First-principles data

1. dipolar dissociation (DD) channel e⁻ + ZrCl2(NH2)2 → Cl⁻ + [ZrCl(NH2)2]⁺ + e⁻ (gas phase): ωB97M-V//ωB97X-D3(BJ) (remark: not checked against measurements) minimum energy thermochemically required for the reaction at 0 K 7.93 eV
2. the gas-phase dissociative electron attachment e⁻ + Rh(SiH3)(CO) → Rh(SiH3)⁻ + CO: ωB97M-V//ωB97X-D3(BJ) (remark: not checked against measurements) minimum energy thermochemically required for the reaction at 0 K 0.53 eV
3. the gas-phase dissociative ionization e⁻ + GaMe(SH) → GaMe + SH⁺ + 2 e⁻: CCSD(T)//ωB97X-D3(BJ) (remark: not checked against measurements) minimum energy thermochemically required for the reaction at 0 K 12.33 eV
4. the gas-phase dissociative electron attachment e⁻ + HNEt2 → NHEt⁻ + C2H5, parent molecule: diethylamine: CCSD(T)//ωB97X-D3(BJ) (remark: not checked against measurements) minimum energy thermochemically required for the reaction at 0 K 2.88 eV
5. gas-phase dissociative electron attachment e⁻ + Me2SO2 → CH3SO2 + CH3⁻, parent molecule: dimethyl sulfone: ωB97M-V//ωB97X-D3(BJ) (remark: not checked against measurements) minimum energy thermochemically required for the reaction at 0 K 2.95 eV
6. gas-phase dissociative electron attachment e⁻ + InH2(OiPr) → InH(OiPr) + H⁻: B2GP-PLYP-D3(BJ)//ωB97X-D3(BJ) (remark: not checked against measurements) minimum energy thermochemically required for the reaction at 0 K 2.32 eV
7. the gas-phase dissociative ionization e⁻ + Ti(OMe)2 → Ti(OMe)⁺ + OCH3 + 2 e⁻: B2GP-PLYP-D3(BJ)//ωB97X-D3(BJ) (remark: not checked against measurements) minimum energy thermochemically required for the reaction at 0 K 11.10 eV
8. gas-phase dissociative attachment (e + ZrCl(OH)2 → OH + ZrCl(OH)⁻): PBE0-D3(BJ)//ωB97X-D3(BJ) (remark: not checked against measurements) minimum energy thermochemically required for the reaction at 0 K 4.69 eV